Simulation summary

Calculations on Mg-site Cr (Cr(Mg)) in Mg₂TeSe in No. 8 (on the 2a site, fractional coordinates 0.23, 0, 0.74) with r2SCAN+rVV10 with HSE06 band edges yield a unpaired electrons (charge +1) of 3, a unpaired electrons (charge 0) of 4 and a unpaired electrons (charge -1) of 5.
Calculations on Sc vacancy in thortveitite (Sc2Si2O7) in C2/m with r2SCAN with HSE06 band edges yield a unpaired electrons (charge -2) of 1 and a unpaired electrons (charge -3) of 0.00.
Calculations on an O interstitial (Oᵢ) in SrCa₄O₅ in No. 12 with r2SCAN with HSE06 band edges yield a unpaired electrons (charge +1) of 1, a unpaired electrons (charge 0) of 0.00 and a unpaired electrons (charge -2) of 0.00.
With r2SCAN with HSE06 band edges, we obtain for a Zn vacancy (V(Zn)) in chalcopyrite ZnGeP₂ in No. 122 (remark: further charges may be stable) a unpaired electrons (charge +1) of 1 and a unpaired electrons (charge -2) of 0.00.
With r2SCAN with HSE06 band edges, we obtain for Cl on O's site in Ba2Hf3O8 in C2/m (site 4i at 0.4 0 0.53) (remark: further charges may be stable) a unpaired electrons (charge +1) of 0.00 and a unpaired electrons (charge 0) of 1.
With r2SCAN with HSE06 band edges, we obtain for Ca-site Li (Li(Ca)) in heidornite (Na₂Ca₃B₅O₈(SO₄)₂(OH)₂Cl) (crystallographic site 4e, x/a = 0, y/b = 0.39, z/c = 0.25) (remark: further charges may be stable) a unpaired electrons (charge 0) of 1 and a unpaired electrons (charge -1) of 0.00.
Calculations on Si on Sn's site in rutile SnO2 in P42/mnm with r2SCAN with HSE06 band edges yield a unpaired electrons (charge +1) of 1 and a unpaired electrons (charge 0) of 0.00.
Calculations on C on N's site in Mg3WN4 in Pmn21 (site 4b at 0.23 0.68 0.6) with r2SCAN with HSE06 band edges yield a unpaired electrons (charge +1) of 2, a unpaired electrons (charge 0) of 1 and a unpaired electrons (charge -1) of 0.00.
Calculations on Nb on Zr's site in Hf7ZrO16 in P-1 with r2SCAN with HSE06 band edges yield a unpaired electrons (charge +1) of 0.00, a unpaired electrons (charge 0) of 1 and a unpaired electrons (charge -1) of 2.
Calculations on Mg vacancy in Cu2MgSnS4 in I-42m with r2SCAN with HSE06 band edges (remark: further charges may be stable) yield a unpaired electrons (charge 0) of 0.00, a unpaired electrons (charge -1) of 1 and a unpaired electrons (charge -2) of 0.00.
Calculations on Ni on Ge's site in K2GeAs2 in Ibam with r2SCAN+rVV10 with HSE06 band edges yield a unpaired electrons (charge +1) of 1, a unpaired electrons (charge 0) of 0.00, a unpaired electrons (charge -1) of 1 and a unpaired electrons (charge -2) of 2.
Calculations on a Se vacancy (V(Se)) in BiSiSe₃ in No. 148 with r2SCAN+rVV10 with HSE06 band edges (remark: further charges may be stable) yield a unpaired electrons (charge +2) of 0.00, a unpaired electrons (charge +1) of 1, a unpaired electrons (charge 0) of 0.00 and a unpaired electrons (charge -2) of 0.00.
Calculations on Bi-site Eu (Eu(Bi)) in BiCuW₂O₈ in No. 2 with r2SCAN with HSE06 band edges (remark: further charges may be stable; Its formation energy is below zero at every Fermi level, so either the crystal takes up this defect in bulk, or a competing phase that would limit it isn't listed) yield a unpaired electrons (charge 0) of 6 and a unpaired electrons (charge -1) of 7.
Calculations on a Lu interstitial (Luᵢ) in orthorhombic LaLuO₃ with r2SCAN with HSE06 band edges yield a unpaired electrons (charge +3) of 0.00, a unpaired electrons (charge +2) of 1 and a unpaired electrons (charge -1) of 0.00.
Calculations on Mg-site Li (Li(Mg)) in post-perovskite MgGeO₃ with r2SCAN with HSE06 band edges (remark: further charges may be stable) yield a unpaired electrons (charge 0) of 1 and a unpaired electrons (charge -1) of 0.00.
Calculations on an O vacancy (V(O)) in Li₂Ti₆O₁₃ in No. 12 (4i site at (0.16, 0, 0.9)) with r2SCAN with HSE06 band edges (remark: further charges may be stable) yield a unpaired electrons (charge +2) of 0.00 and a unpaired electrons (charge +1) of 1.
Calculations on O-site Cl (Cl(O)) in cubic Lu₂O₃ with r2SCAN with HSE06 band edges yield a unpaired electrons (charge +1) of 0.00, a unpaired electrons (charge 0) of 1 and a unpaired electrons (charge -1) of 0.00.
With r2SCAN with HSE06 band edges, we obtain for Al at an interstitial site (Alᵢ) in cubic Dy₂O₃ (remark: further charges may be stable) a unpaired electrons (charge +3) of 0.00 and a unpaired electrons (charge +2) of 1.
With r2SCAN with HSE06 band edges, we obtain for an O vacancy (V(O)) in Li₃Zn₂SbO₆ in No. 12 (4i site at (0.26, 0, 0.73)) (remark: further charges may be stable) a unpaired electrons (charge +2) of 0.00, a unpaired electrons (charge +1) of 1 and a unpaired electrons (charge 0) of 0.00.
With r2SCAN with HSE06 band edges, we obtain for Mg-site Co (Co(Mg)) in MgGeN₂ in No. 8 (on the 2a site, fractional coordinates 0, 0, 0) (remark: further charges may be stable) a unpaired electrons (charge 0) of 3.
Calculations on Li on Sr's site in tetragonal SrSnO3 in I4/mcm with r2SCAN with HSE06 band edges yield a unpaired electrons (charge +1) of 0.00, a unpaired electrons (charge 0) of 1 and a unpaired electrons (charge -1) of 0.00.
Calculations on a Mg antisite on the In site (Mg(In)) in CuMg₂InS₄ in No. 121 with r2SCAN with HSE06 band edges (remark: further charges may be stable) yield a unpaired electrons (charge 0) of 1 and a unpaired electrons (charge -1) of 0.00.
With r2SCAN with HSE06 band edges, we obtain for a F antisite on the Cl site (F(Cl)) in PbFCl-type SrClF a unpaired electrons (charge 0) of 0.00 and a unpaired electrons (charge -1) of 1.
With r2SCAN with HSE06 band edges, we obtain for interstitial Hf in Hf2N2S in Immm (remark: further charges may be stable) a unpaired electrons (charge +4) of 0.00, a unpaired electrons (charge +3) of 1, a unpaired electrons (charge +2) of 0.00, a unpaired electrons (charge +1) of 1 and a unpaired electrons (charge 0) of 0.00.